Computed values

crystal & case & theory & remark & A_iso(⁵⁹Co) [MHz] & anisotropic ⁵⁹Co hyperfine parameter b (A∥ = a + 2b) [MHz] \\
\hline
sinoite (Si2N2O) & Co incorporated on the Si sublattice (Co_Si), charge +1, spin 3, about C1 symmetry, nucleus: Co with 1 O at 1.74 Å and 3 N at 1.80 to 1.91 Å, part of the defect and with the most spin & PBEsol on HSE06 geometries & transition-metal guests' couplings missed their lab check; not a gapped ground state in this method; the orbital term is left out, and may be large & -72.0 & 5.25 \\